We ran r²SCAN on Ca2IrSi in Amm2 and found that its formation energy from the elements is -0.64 eV atom⁻¹.
When AgScW2O8 in C2/c is calculated with r²SCAN, the Bader partial charge averaged over Ag sites is 0.79 e, the Bader partial charge averaged over Sc sites is 2.18 e, the Bader partial charge averaged over W sites is 3.10 e and the Bader partial charge averaged over O sites is -1.15 e.
We ran HSE on vanadium fluorophosphate in P-1 and found that its calculated band gap is 2.45 eV.
We ran r²SCAN+rVV10 on C20H18S2 in Cmc21 and found that its E_hull is 143 meV atom⁻¹, its E_coh per atom is 5.06 eV atom⁻¹ and its density is 1.36 g/cm^3.
We ran r²SCAN+U on InGa2MoO6 in C2/c and found that its NN Ga–O separation is 1.82 angstrom, its NN In–O separation is 2.10 angstrom and its NN Mo–O separation is 2.12 angstrom.
We ran r²SCAN on Sc10Ga3Ge3 in P-62m and found that its formation energy from the elements is -0.76 eV atom⁻¹.
When Rb6TeO6 in R-3 is calculated with r²SCAN, the E_hull is 4 meV atom⁻¹, the E_coh per atom is 3.27 eV atom⁻¹, the density is 4.57 g/cm^3 and the formation energy with SOC is -1.436 eV atom⁻¹.
When Ti4GeAsN2 in P-6m2 is calculated with r²SCAN, the calculated band gap is 0.00 eV.
When ScZrRuZn in P4mm is calculated with r²SCAN, the absorptive part of the interband relative permittivity at 3 eV is 12 and the absorptive part of the interband relative permittivity at 5 eV is 9.8.
We ran HSE on SrAc2H8 in Immm and found that its calculated Eg^dir is 3.54 eV, its calculated band gap with SOC is 2.41 eV and its calculated Eg^dir (with SOC) is 3.52 eV.
When Ti8Sn2C3N3 in P-3m1 is calculated with r²SCAN, the maximum ρλ over the transport axes is 45.6 ×10⁻¹⁶ Ω m².
We ran r²SCAN on Ag2PbRhF8 in P2/m and found that its calculated band gap with SOC is 0.00 eV.
When Dy4Po3S4 in C2/m is calculated with r²SCAN+rVV10 (remark: 4f levels left out), the E_hull is 0.0 meV atom⁻¹, the density is 7.58 g/cm^3 and the formation energy with SOC is -1.843 eV atom⁻¹.
We ran r²SCAN+rVV10 on CsLiTcI6 in P312 and found that its Tc-projected spin moment magnitude from a calculation with spin-orbit coupling is 2.31 Bohr magnetons.
We ran HSE on C13H22O2 in P21 and found that its calculated band gap is 6.06 eV.
When BaCa2As2 in P-3m1 is calculated with HSE, the calculated Eg^dir is 2.22 eV and the calculated band gap with SOC is 2.01 eV.